Calculated properties

1. reaction Ni(tmeda)Cl* → NiCl* + tmeda* on Si-terminated NiSi2(111), tmeda: tetramethylethylenediamine: RPBE//rev-vdW-DF2 (remark: the barrier may be far too high, as the path may not begin at the reactant's lowest pose) barrier height from the adsorbed reactant to the transition state 0.75 eV
2. wurtzite GaN in P63mc, Sc on Ga's site next to a vacancy of N, net spin 1 μB at charge +2 and 0 μB at charge +1: DFT (r2SCAN) (remark: one charge would lose its carrier to a band) offset ΔQ of the potential energy curve minima for charge states +2 and +1 3.36 amu^½ Å, maximum atomic displacement between charge states +2 and +1 0.25 Å
3. zinc-blende SiGe in F-43m, B on Si's site next to a vacancy of Si, an ordered alloy, charge 0, spin 1/2, about Cs symmetry, nucleus: Ge with 4 Si at 2.40 to 2.41 Å, 4.0 Å from the atom with the most spin, mean of 2 alike: DD-PBE0 on HSE06 geometries spin density integrated over the atom's Voronoi cell 0.033 electrons
4. pristine Mo(110), reaction MoCl5 → MoCl4* + Cl* at a full inhibitor layer of butylamine (bound by BuNH2 → C4H10N* + ½ H2; 5.9 per nm²), less one molecule per cell,, 1.54 nm² cell: r2SCAN+rVV10 Bader charge of the reacting Cl atom at the transition state -0.66 e
5. the reaction CH3C* → CH2C* + H* on Si-terminated TaSi2(10-12): harmonic transition-state theory on optB88-vdW//rev-vdW-DF2 (remark: the same calculation in rev-vdW-DF2 missed its lab check on barriers) decadic logarithm of the forward rate coefficient in s⁻¹ at 200 °C 4.8, decadic logarithm of the forward rate coefficient in s⁻¹ at 300 °C 6.2, decadic logarithm of the forward rate coefficient in s⁻¹ at 400 °C 7.2, base-10 logarithm of the per-site reverse rate constant in s⁻¹ at 300 °C and unit coverages 7.2
6. the second transition state in the aqueous cleavage of the Si-O bond of Si(OH)F2-OSi(OH)3 (a cluster model of SiO2) by HF, 3 further explicit waters, etchant at 1 mol/L, associative path; at this point: H transfer: B3LYP-D4/C-PCM Si–O_LG distance (LG: leaving group) 1.826 Å, magnitude of the unstable-mode frequency 580 cm^-1
7. the reaction SiHF2* → SiHF* + F* on Ir(211): RPBE//rev-vdW-DF2 (remark: not checked against measurements) ΔrE for separately adsorbed species 0.41 eV
8. gas-phase ion-pair formation e⁻ + HfCpH2 → HfCpH⁺ + H⁻ + e⁻: r2SCAN-D4//ωB97X-D3(BJ) (remark: not checked against measurements) 0 K thermochemical limit for the reaction 8.60 eV
9. a-InGaO (In:Ga = 1:5), Ga atom (neighbours O at 1.84, 1.85, 1.88 and 1.92 Å; nearest metal Ga at 2.94 Å; 2.39 Å from the defect) at an O vacancy (charge +2; the missing O was bonded to 1 In and 3 Ga; nearest metals In at 2.0 Å, Ga at 2.2 Å, Ga at 2.4 Å, Ga at 2.8 Å and Ga at 3.3 Å): LAK ΔSCF on r2SCAN geometries (remark: not checked against measurements; a learned potential made the glass; includes a lasting rearrangement of the glass; without the cell's charged background, about 0.2 eV higher per unit of positive charge) core-electron binding energy shift ΔCEBE of Ga 2p from the Ga mean in the defect-free film 0.70 eV
10. free pair of neutral indium and lead atoms, lowest electronic state found, head-on collision, by centre-of-mass energy: scalar-relativistic r2SCAN (remark: not checked against measurements; lacks spin-orbit coupling, which matters here) minimum approach distance at an energy of 1 eV 2.162 Å, minimum approach distance at an energy of 3 eV 2.033 Å, minimum approach distance at an energy of 10 eV 1.810 Å, minimum approach distance at an energy of 30 eV 1.565 Å, minimum approach distance at an energy of 100 eV 1.286 Å
11. elemental rhodium in Fm-3m, cubic, substitutional Ni (Ni_Rh): DFT-PBEsol (remark: it's magnetic in only some functionals) m_loc(Ni defect), sign relative to the total moment of the cell 0.00 μB
12. vacancy-compensated Na-doped wurtzite ZnO (Na on 4.17% of cation sites, vacancies on 2.08% of O sites), stress-free, one quasi-random Zn46Na2O47 cell: DFT-PBEsol (remark: not checked against measurements) kt² 7.7 %